Calculated properties

r2SCAN gives the (11-20) surface of Y7ZrW4N16 in R-3m a surface energy γ of 1.31 J/m2.
r2SCAN+rVV10 predicts that the Pt2InAs(11-20) surface in P-6m2 has a surface energy γ of 1.23 J/m2.
r2SCAN predicts that the Ta4PtP(221) surface in P4/mcc has a surface energy γ of 2.56 J/m2.
r2SCAN gives the lutetium monosulfide(20-21) surface in P-6m2 a surface energy γ of 1.13 J/m2.
r2SCAN predicts that the VS3(102) surface in Pnnm has a surface energy γ of 0.47 J/m2.
r2SCAN gives the CuRhTe2(0001) surface in P-3m1 a surface energy γ of 0.33 J/m2.
r2SCAN gives the Zr6Ti2Re(111) surface in C2/m a surface energy γ of 1.80 J/m2.
r2SCAN predicts that the Ca6Ta7N14(3-1-24) surface in R-3 has a surface energy γ of 0.97 J/m2.
r2SCAN gives the YCuZnAs2(01-12) surface in P3m1 a surface energy γ of 0.67 J/m2.
r2SCAN+U predicts that the orthorhombic yttrium orthoferrite(121) surface in Pnma has a surface energy γ of 1.34 J/m2.
r2SCAN gives the Na2InHf2N4F(10-17) surface in R-3m a surface energy γ of 1.26 J/m2.
PBEsol gives the Sc2PS(10-14) surface in R-3m a surface energy γ of 0.78 J/m2.
r2SCAN predicts that the germanium ditelluride(103) surface in I-42d has a surface energy γ of 0.28 J/m2.
r2SCAN gives the BaOs2Si2(111) surface in Fddd a surface energy γ of 1.30 J/m2.
r2SCAN predicts that the ZnAlNOF6(021) surface in C2/m has a surface energy γ of 0.51 J/m2.
r2SCAN predicts that the (121) surface of Pd5Au2O8 in P-1 has a surface energy γ of 0.97 J/m2.
r2SCAN+rVV10 predicts that the chlorofluoromethane(10-1) surface in P21 has a surface energy γ of 0.12 J/m2.
r2SCAN predicts that the HfTiTa4O8N4(311) surface in P21 has a surface energy γ of 1.47 J/m2.
r2SCAN+rVV10 predicts that the In3SbTe3(511) surface in Cm has a surface energy γ of 0.47 J/m2.
r2SCAN predicts that the rhenium triboride(10-11) surface in P-6m2 has a surface energy γ of 3.57 J/m2.
r2SCAN predicts that the TaRu3C(100) surface in Pm-3m has a surface energy γ of 1.83 J/m2.
r2SCAN predicts that the (100) surface of Pd2Ga2O7 in P2/m (remark: may be polar) has a surface energy γ of 1.16 J/m2.
r2SCAN gives the magnesium metasilicate ilmenite(11-26) surface a surface energy γ of 1.34 J/m2.
r2SCAN gives the YInAl(10-13) surface in P63/mmc a surface energy γ of 1.03 J/m2.
r2SCAN gives the Sc2GeN(10-10) surface in P63/mmc a surface energy γ of 1.26 J/m2.
r2SCAN+rVV10 predicts that the SrHf3S6(130) surface in C2/m has a surface energy γ of 0.79 J/m2.
r2SCAN predicts that the BaSbTe3(010) surface in P212121 has a surface energy γ of 0.30 J/m2.
r2SCAN+rVV10 predicts that the (131) surface of Li2Sr3Ge3 in Cmcm has a surface energy γ of 0.79 J/m2.
r2SCAN predicts that the DyPaNi2B8(111) surface in I4/mmm (no spin) has a surface energy γ of 2.04 J/m2.
r2SCAN+rVV10 gives the ZnBe3Se4(110) surface in P-43m a surface energy γ of 0.64 J/m2.
r2SCAN+rVV10 predicts that the (100) surface of CuHgCdInS4 in I-4 has a surface energy γ of 0.77 J/m2.
r2SCAN predicts that the AgCu2Sc3Se6(301) surface in C2/m has a surface energy γ of 0.44 J/m2.